Computed values

delafossite CuRhO₂ [R3̄m] (temperature: 600, bands: hse06, carriers: holes, doping: 19) was studied in strained cells' stresses (r2SCAN+U), where its P-wave modulus M as provided to AMSET equals 242 GPa.

Within isotropic Eliashberg theory in r2SCAN, RaAg [Cmcm] is found to have a r2SCAN superconducting transition temperature from isotropic Eliashberg theory of 0.0 K.

Ag₃Cd₃In [Ama2] was studied in PBEsol, where its heat of formation equals -0.06 eV atom⁻¹.

Within r2SCAN+rVV10, YAl₃N₄ [Cm] is found to have a bulk modulus K of 170 GPa.

NaMg₂Bi₂ [C2/m] was studied in r2SCAN+rVV10, where its heat of formation equals -0.36 eV atom⁻¹.

Within PBEsol, Ca₂TcC₂ [Pnma] is found to have a mass density of 3.88 g/cm^3 and a D(EF) of 0.21 per eV per atom.

Within PBEsol, Mo₄N₃H [P6₃/mmc] is found to have a net magnetic moment μ of 0.00 μ_B/atom.

GeSiB₅ [Cm] was studied in r2SCAN+rVV10, where its mass density equals 3.42 g/cm^3, its formation energy ΔEcp relative to the most competing phases equals 32 meV atom⁻¹ and its E_coh equals 5.77 eV atom⁻¹.

Within r2SCAN, C-type gadolinium oxide (remark: the magnetic order is undecided) is found to have a largest local moment of 6.86 Bohr magnetons, a saturation magnetization of 0.00 T and an energy of the lowest non-ferromagnetic order relative to the ferromagnetic state of -5 meV per magnetic atom.

FePd₆ [C2/m] was studied in r2SCAN, where its theoretical band gap equals 0.00 eV.

Within r2SCAN, a (110) slab of Sc₃Al₅O₁₂ [Ia3̄d] is found to have a surface energy of 2.19 J/m^2.

A (110) slab of Sr₂Bi₂ZnTi₃O₁₂ [C2] was studied in r2SCAN (remark: may be polar), where its surface energy equals 1.38 J/m^2.

Measurements on ZnO (P63mc) find a thermal conductivity of 54 W/(m K) (single crystal, along c, 300 K). Within r2SCAN, wurtzite zinc oxide (temperature: 300, grain: 20) is found to have a lattice thermal conductivity along [001] at 300 K obtained by solving the BTE with r2SCAN force constants of 52.92 W m⁻¹ K⁻¹.

Within r2SCAN+rVV10, a (010) slab of Se₅S [P2/c] is found to have a surface energy of 0.16 J/m^2.

Within r2SCAN+rVV10, CsKSn₂O₃ [R3̄m] is found to have a net magnetic moment μ of 0.00 μ_B/atom.

Within HSE06, without spin-orbit coupling, ZnBeO₂ [Pna2₁] (wavelength: 193, thickness: 1200, diameter: 40, bias: 3, gap: HSE06, bands: semilocal) is found to have a theoretical band gap energy Eg of the photodiode material of 4.70 eV.

In₅As₃S₃ [Pmm2] was studied in Boltzmann equation in r2SCAN+rVV10, where its off-diagonal share of the lattice thermal conductivity at 300 K from r2SCAN Boltzmann transport equals 1.94 %, its ratio of κL in the most conductive direction to that in the least conductive at 300 K (Boltzmann transport, r²SCAN) equals 2.72, its κ_lat along the lowest-conductivity axis (T = 300 K, BTE, r²SCAN) equals 2.32 W m⁻¹ K⁻¹, its mean phonon Γ/ω at 300 K (r2SCAN BTE) equals 1.70 % and its κl,avg (300 K, phonon BTE, r2SCAN) equals 4.00 W m⁻¹ K⁻¹.

Within Meep, on r2SCAN with the gap of HSE06, chalcopyrite ZnSiSb₂ is found to have a wire-grid polarisation extinction ratio for 365 nm light of 44.0 dB and a wire-grid transmission for the passed polarisation at 365 nm of 59 %.

Within perturbation theory (r2SCAN+U), TlCuO [I4̄m2] (temperature: 300, bands: hse06, carriers: holes, doping: 19) is found to have an ε_inf specified in the AMSET settings of 7.4.

Within r2SCAN, DyFe₄Te₄ [Cmmm] is found to have a shear modulus of 19 GPa and a modulus of elasticity in tension of 51 GPa.

Within r2SCAN+U, NbV₃O₁₀ [P4/n] is found to have a shear modulus of 37 GPa and a modulus of elasticity in tension of 82 GPa.

Pt₆AsS₁₁ [P2/m] was studied in Boltzmann equation in r2SCAN, where its off-diagonal share of the lattice thermal conductivity at 300 K from r2SCAN Boltzmann transport equals 0.80 % and its average frequency-normalised phonon broadening at 300 K at the r2SCAN level equals 0.3 %.

Within r2SCAN0, K₂Hf₃O₆(O₂) [P2₁/m] is found to have an atomic volume of 14.7 A^3/atom.

Within r2SCAN, the (112) surface of HoScNi [Pnma] (no spin) is found to have an electron work function of 3.37 eV.